Simulation summary

Within SevenNet-0 (machine-learned potential), a neutral Zr interstitial (Zr_i) in orthorhombic HfZr3O8 in Amm2 (24-atom cell, from the pure elements) is found to have an E_f of 4.12 eV. A neutral Nb-site vacancy (v_Nb) in rhombohedral VNbC2 in R-3m (28-atom cell, from the pure elements) was studied in PET-OMAD-S (machine-learned potential), where its E_f equals 4.46 eV. Within PBE, a neutral Se-site vacancy (V_Se) in chalcopyrite CuGaSe2 (32-atom cell, from the pure elements) (remark: doubtful: it includes the strain energy of another functional's geometry) is found to have an E_f of 2.18 eV. Within PBE, a neutral Tl-site vacancy (V_Tl) in tetragonal Pd5TlAs in P4/mmm (28-atom cell, from the pure elements) (remark: doubtful: it includes the strain energy of another functional's geometry) is found to have an E_f of 2.03 eV. Within rev-vdW-DF2, a neutral S interstitial (S_i) in monoclinic Sb4S3Se3 in Pm (40-atom cell, from the pure elements) is found to have an E_f of 0.73 eV. A neutral N-site vacancy (V_N) (site 1 of 8) in monoclinic InGaAl6N8 in Pm (32-atom cell, from the pure elements) was studied in PBE (remark: doubtful: it includes the strain energy of another functional's geometry), where its E_f equals 4.29 eV. Within PBEsol, a neutral Pd-site vacancy (V_Pd) in tetragonal PtPdSi in I-4m2 (24-atom cell, from the pure elements) is found to have an E_f of 1.69 eV. A neutral Se-on-Pb antisite (Se_Pb) in cubic Sn3PbSe4 in Pm-3m (32-atom cell, from the pure elements) was studied in PET-OMat-S (machine-learned potential), where its E_f equals 2.34 eV.